Calculations on monoclinic In$_5$P$_2$AsBi$_2$ [Cm, monoclinic] with DFT-PBEsol yield a formation energy from the elements of -0.1 eV/atom.
With PBE+U, we obtain for hexagonal GdAl$_3$BC$_2$ [P6$_3$mc, hexagonal] a formation energy from the elements of -0.1 eV/atom.
With DFT-PBEsol, we obtain for WTaSe2Te2 [P-6m2] (remark: doubtful: it includes the strain energy of another functional's geometry) a formation energy from the elements of -0.5 eV/atom.
Calculations on NbSSe [P-6m2] with DFT (LDA) (remark: doubtful: it includes the strain energy of another functional's geometry) yield a formation energy from the elements of -1.1 eV/atom.
Calculations on tetragonal intermetallic CoAu$_2$Ag [I4/mmm, tetragonal] with DFT-PBE yield a formation energy from the elements of 0.2 eV/atom.
With MACE-MPA-0 (machine-learned potential), we obtain for tetragonal lead titanium zirconium oxide PbTi$_2$ZrO$_6$ [I$\bar{4}$2m, tetragonal] a formation energy from the elements of -2.7 eV/atom.
With DFT-r2SCAN, we obtain for SnPBr [P3m1] (remark: doubtful: it includes the strain energy of another functional's geometry) a formation energy from the elements of -0.2 eV/atom.
With DFT (LDA), we obtain for Sr2RuSnO6 [Fm-3m] (remark: doubtful: it includes the strain energy of another functional's geometry) a formation energy from the elements of -2.3 eV/atom.
With PW91, we obtain for chalcopyrite CuGaS$_2$ (starting from the I$\bar{4}$2d structure) (remark: doubtful: it includes the strain energy of another functional's geometry) a formation energy from the elements of -0.6 eV/atom.
With DFT-r2SCAN, we obtain for rhombohedral ordered YAl$_{0.5}$Ga$_{0.5}$O$_3$ [R3, rhombohedral] a formation energy from the elements of -3.2 eV/atom.
Calculations on rhombohedral iridium nickel silicide Ir$_3$NiSi$_4$ [R3, rhombohedral] with DFT (LDA) (remark: doubtful: it includes the strain energy of another functional's geometry) yield a formation energy from the elements of -0.6 eV/atom.
Calculations on tetragonal intermetallic Ni$_3$Co$_4$ [I4/mmm, tetragonal] with MACE-MPA-0 (machine-learned potential) yield a formation energy from the elements of 0.0 eV/atom.
With MACE-MPA-0 (machine-learned potential), we obtain for InB3N4 [Pmm2] (remark: doubtful: it includes the strain energy of another functional's geometry) a formation energy from the elements of -0.2 eV/atom.
Calculations on NaCl-type TiS with PW91 (remark: doubtful: it includes the strain energy of another functional's geometry) yield a formation energy from the elements of -1.2 eV/atom. Experimentally, TiS (P63/mmc) has a formation enthalpy of -65 kcal/mol (298 K).
With DFT-PBE, we obtain for monoclinic intermetallic Ru$_5$Pt$_3$Ni$_2$ [P2/m, monoclinic] (remark: doubtful: it includes the strain energy of another functional's geometry) a formation energy from the elements of 0.1 eV/atom.
Calculations on tetragonal lithium iron fluoride LiFeF$_4$ [I4$_1$/amd, tetragonal] with DFT-PBE (remark: not the ground state) yield a formation energy from the elements of -2.4 eV/atom.
Calculations on Fe3TeO6 [R3] with DFT-PBEsol yield a formation energy from the elements of -1.1 eV/atom.
Calculations on L12 Ag3Au [Pm-3m] with PET-OMAD-S (machine-learned potential) yield a formation energy from the elements of 0.0 eV/atom.
Calculations on monoclinic InB$_2$N$_3$ [C2/m, monoclinic] with r²SCAN+rVV10 (remark: doubtful: it includes the strain energy of another functional's geometry) yield a formation energy from the elements of -0.5 eV/atom.
Calculations on monoclinic ordered Zr$_{0.5}$Hf$_{0.5}$Si [P2$_1$/m, monoclinic] with DFT-PBEsol yield a formation energy from the elements of -1.0 eV/atom.
Calculations on orthorhombic cobalt thallium iron oxide CoTlFeO$_4$ [Pnma, orthorhombic] with PBE+U yield a formation energy from the elements of -1.3 eV/atom.
Calculations on orthorhombic ordered BaZr$_{0.5}$Ti$_{0.5}$Se$_3$ [Pmm2, orthorhombic] with DFT (LDA) (remark: doubtful: it includes the strain energy of another functional's geometry) yield a formation energy from the elements of -1.6 eV/atom.
Calculations on FePtNi2 [Fm-3m] with DFT (LDA) (remark: doubtful: a missing or small moment may come from starting with too little spin, or none) yield a formation energy from the elements of 0.2 eV/atom.
With SCAN, we obtain for hexagonal scandium yttrium aluminum oxide Sc$_2$YAlO$_6$ [P$\bar{6}$m2, hexagonal] a formation energy from the elements of -3.6 eV/atom.